Compound  Symmetry  Method  GH [GPa]  Young's modulus (Voigt–Reuss–Hill average) [GPa]  Poisson's ratio (Hill)  Polycrystalline longitudinal sound velocity [km s⁻¹]  Polycrystalline shear wave velocity [km s⁻¹]  Debye characteristic temperature from elastic data [K]
copper mercury aluminum selenide (CuHgAlSe₃)  Cm, no. 8  SevenNet-l3i5 (machine-learned potential)  18.10  48.80  0.348  3.635  1.754  201.2